Simulation summary

Task: estimate the Meep, on r2SCAN+rVV10 with the gap of HSE06 result for Li8InGa7Te16 [#3].
Answer: WGP ER (λ = 248 nm) 62.0 dB and 248 nm transmittance as a wire-grid polarizer 41 %

Q: What does Meep, on r2SCAN+D4 give for Hf4AsN4Br2 [P63/mmc]?
A: The WGP ER (λ = 248 nm) is 45.0 dB and the 248 nm transmittance as a wire-grid polarizer is 41 %.

Q: What does Meep, on PBEsol with the gap of HSE06 give for BaSrZnMoO6 [#216] (gap: HSE06, wavelength: 248, period: 100, width: 30, height: 150)?
A: The WGP ER (λ = 248 nm) is 28.0 dB and the 248 nm transmittance as a wire-grid polarizer is 42 %.

Task: estimate the Meep, on r2SCAN+U with the gap of HSE06 result for CuCoO2 [#194].
Answer: WGP ER (λ = 248 nm) 48.5 dB and 248 nm transmittance as a wire-grid polarizer 39 %

Q: What does Meep, on PBEsol with the gap of HSE06 give for Mg2HfTiN4 [#166] (gap: HSE06, wavelength: 248, period: 100, width: 30, height: 150)?
A: The WGP ER (λ = 248 nm) is 42.1 dB and the 248 nm transmittance as a wire-grid polarizer is 43 %.

Q: What does Meep, on r2SCAN with the gap of HSE06 give for Cu2AlTe2I [#119]?
A: The WGP ER (λ = 248 nm) is 46.3 dB and the 248 nm transmittance as a wire-grid polarizer is 39 %.

Q: What does an index that was given by hand give for NiPdO3 [#148] (gap: HSE06, wavelength: 248, period: 100, width: 30, height: 150) (remark: with an index that was given by hand)?
A: The WGP ER (λ = 248 nm) is 55.4 dB, the 248 nm transmittance as a wire-grid polarizer is 41 %, the film refractive index at 248 nm is 2.81 and the imaginary part of the film's refractive index at 248 nm is 1.55.

Task: estimate the Meep, on r2SCAN+rVV10 with the gap of HSE06 result for Na2InAlTe4 [I-4].
Answer: WGP ER (λ = 248 nm) 54.8 dB and 248 nm transmittance as a wire-grid polarizer 40 %